Simulation summary

1. melt-quenched amorphous InGaZnO4 (quench rate 3 K/ps), Ga atom (neighbours O at 1.89, 1.90, 2.00 and 2.13 Å; H at 1.64 Å; nearest metal Zn at 2.87 Å; 1.64 Å from the defect) at interstitial H (charge -1; as H on metal; nearest metals Ga at 1.6 Å, Zn at 1.8 Å, Zn at 2.5 Å, Ga at 2.6 Å and Zn at 2.7 Å): r2SCAN ΔSCF (remark: not checked against measurements; a learned potential made the glass; usually not the lowest form at this charge; without the cell's charged background, about 0.2 eV higher per unit of positive charge) Ga 2p XPS binding energy shift vs. the mean over Ga atoms in the defect-free film -0.18 eV